First-principles data

[DFT-r2SCAN] orthorhombic lithium lanthanum cadmium phosphide LiLaCdP2 (space group Pmmm): bulk modulus = 65 GPa
[SevenNet-0+D3(BJ) (machine-learned potential)] BiGaO3 (space group R-3) (remark: doubtful: it relaxed to a cell whose proportions differ from the given one's by over 8%): bulk modulus = 94 GPa